First-principles data

[r2SCAN meta-GGA] Sr2AlO3H (I4mm): harmonic mean of the directional hole effective masses = 1.245 mₑ